We ran r2SCAN on the Σ17 (223)[1-10] symmetric tilt grain boundary in rock-salt TaC and found that its shortest C-C distance is 1.57 Å, its shortest C-Ta distance is 2.07 Å and its shortest Ta-Ta distance is 2.63 Å.
We ran r2SCAN on the (20-21) twin boundary in WC-type WC and found that its shortest C-C distance is 1.47 Å, its shortest C-W distance is 2.12 Å and its shortest W-W distance is 2.76 Å.